First-principles data

r2SCAN gives a Ti substitutional on Si in ilmenite-type ZnSiO3 (1 out of 8) a lattice constant a of 4.793 Å, a lattice constant c of 13.77 Å, a mean distance from the doped site to its 6 nearest neighbours of 1.942 Å and a change in volume per atom of 1.912 %.
r2SCAN predicts that orthorhombic SnGe2Si2 (Imm2, #44) has a lattice constant a of 4.063 Å, a lattice constant b of 4.067 Å and a lattice constant c of 28.90 Å.
r2SCAN predicts that a Cu substitutional on Al in AlV2C MAX phase (Cu doping level: 12.5%) has a lattice constant a of 2.880 Å, a lattice constant c of 13.13 Å, a mean distance from the doped site to its 12 nearest neighbours of 2.800 Å and a change in volume per atom of -0.294 %.
r2SCAN gives monoclinic In2Cs2As2O (C2/m, #12) a lattice constant a of 13.21 Å, a lattice constant b of 4.364 Å and a lattice constant c of 8.535 Å.
r2SCAN gives Si substituting for Sb in K2Li4AsSb (Pmm2) (1 in 4) a lattice constant a of 4.538 Å, a lattice constant b of 6.874 Å, a lattice constant c of 6.459 Å, a mean distance from the doped site to its 6 nearest neighbours of 2.677 Å and a change in volume per atom of -1.056 %.
HSE06 gives a Sn substitutional on Si in monoclinic MgBa2Si2O7 (1 out of 8) a lattice constant a of 8.481 Å, a lattice constant b of 10.87 Å, a lattice constant c of 8.526 Å, a mean distance from the doped site to its 4 nearest neighbours of 1.936 Å and a change in volume per atom of 2.383 %.
PBEsol predicts that a Ni substitutional on Co (next to 9 Co and 3 Ir) in rhombohedral AgCo2Ir (R-3m, #166) (Ni doping level: 25%) has a lattice constant a of 2.657 Å, a lattice constant c of 51.27 Å, a mean distance from the doped site to its 12 nearest neighbours of 2.577 Å and a change in volume per atom of 0.101 %.
PBEsol predicts that a Bi substitutional on Pb in triclinic Pb2Tl2Se3 (P-1, #2) (1 out of 8) has a lattice constant a of 4.249 Å, a lattice constant b of 6.810 Å, a lattice constant c of 7.480 Å, a mean distance from the doped site to its 5 nearest neighbours of 2.907 Å and a change in volume per atom of -0.318 %.
r2SCAN gives a Zn substitutional on Cu in orthorhombic CuLaBaS3 (Pnma, #62) (1 out of 8) a lattice constant a of 11.37 Å, a lattice constant b of 4.236 Å, a lattice constant c of 11.87 Å, a mean distance from the doped site to its 4 nearest neighbours of 2.348 Å and a change in volume per atom of 0.192 %.
r2SCAN gives a Zn substitutional on In in hexagonal InPd6Sb (P-6m2, #187) (1 out of 6) a lattice constant a of 5.667 Å, a lattice constant c of 4.585 Å, a mean distance from the doped site to its 12 nearest neighbours of 2.791 Å and a change in volume per atom of -0.698 %.
r2SCAN gives a Mo substitutional on Cr in cubic Cr4ZrHf (F-43m, #216) (1 out of 16) a lattice constant a of 7.114 Å, a mean distance from the doped site to its 6 nearest neighbours of 2.566 Å and a change in volume per atom of 1.401 %.
r2SCAN predicts that tetragonal Al3Mn (P4_2/mnm, #136) has a lattice constant a of 6.222 Å, a lattice constant c of 6.609 Å, a density of 3.527 g/cm³, a mean distance to the nearest neighbour of 2.411 Å and a shortest distance between two atoms of 2.405 Å. When Al3Mn (phase not stated) is measured, the density is 3.896 g/cm³ (X-ray).
HSE06 predicts that an I substitutional on Se in monoclinic NbAgCs2Se4 (C2/c, #15) (1 out of 16) has a lattice constant a of 6.245 Å, a lattice constant b of 14.95 Å, a lattice constant c of 25.92 Å, a mean distance from the doped site to its 2 nearest neighbours of 3.007 Å and a change in volume per atom of 2.102 %.
r2SCAN gives a Pt substitutional on Ni in tetragonal NiRh2Sc (P4/mmm, #123) (1 out of 8) a lattice constant a of 3.915 Å, a lattice constant c of 3.698 Å, a mean distance from the doped site to its 12 nearest neighbours of 2.754 Å and a change in volume per atom of 1.047 %.
r2SCAN predicts that a Ta substitutional on Ti in epsilon-Ti2N (P4_2/mnm, #136) (1 out of 16) has a lattice constant a of 4.948 Å, a lattice constant c of 3.027 Å, a mean distance from the doped site to its 3 nearest neighbours of 2.113 Å and a change in volume per atom of 0.624 %.
r2SCAN gives Fe3PtNi3 (I4mm) a lattice constant a of 2.673 Å, a lattice constant c of 23.49 Å, a density of 10.66 g/cm³, a mean distance to the nearest neighbour of 2.485 Å and a shortest distance between two atoms of 2.420 Å.
HSE06 gives Cd3Zn2S3Te2 (Cm) a lattice constant a of 14.02 Å, a lattice constant b of 4.219 Å, a lattice constant c of 10.34 Å, a density of 5.110 g/cm³, a mean distance to the nearest neighbour of 2.499 Å and a β of the conventional cell of 119.4 °.
r2SCAN predicts that tetragonal Rh2LaCa (P4/mmm, #123) has a lattice constant a of 4.803 Å and a lattice constant c of 3.650 Å.
r2SCAN gives a Cr substitutional on W in hexagonal RuWHfC (P-6m2, #187) (1 out of 8) a lattice constant a of 3.046 Å, a lattice constant c of 13.60 Å, a mean distance from the doped site to its 3 nearest neighbours of 2.012 Å and a change in volume per atom of -0.875 %.
r2SCAN predicts that a Co substitutional on Rh in tetragonal AuPt9Rh2 (P4/mmm, #123) (1 out of 4) has a lattice constant a of 3.924 Å, a lattice constant c of 11.85 Å, a mean distance from the doped site to its 12 nearest neighbours of 2.748 Å and a change in volume per atom of -0.365 %.
r2SCAN+D3(BJ) predicts that monoclinic Mo3NbS7Se (Cm, #8) has a lattice constant a of 25.19 Å, a lattice constant b of 3.232 Å and a lattice constant c of 5.598 Å.
r2SCAN+D3(BJ) gives trigonal InGeTe3 (P-31m, #162) a lattice constant a of 7.145 Å, a lattice constant c of 7.225 Å, a density of 5.930 g/cm³, a mean distance to the nearest neighbour of 2.627 Å and a mean spacing of the layers of 7.225 Å.
r2SCAN+D3(BJ) gives a Sb substitutional on Te (site 1 of 4) in trigonal TiHfSe2Te2 (P3m1, #156) (1 out of 12) a lattice constant a of 3.738 Å, a lattice constant c of 25.86 Å, a mean distance from the doped site to its 3 nearest neighbours of 2.861 Å and a change in volume per atom of -0.480 %.
r2SCAN gives a Na substitutional on Mg (site 2 of 2) in orthorhombic V2Mg3O8 (Cmce, #64) (1 out of 6) a lattice constant a of 6.126 Å, a lattice constant b of 11.50 Å, a lattice constant c of 8.389 Å, a mean distance from the doped site to its 6 nearest neighbours of 2.274 Å and a change in volume per atom of 3.336 %.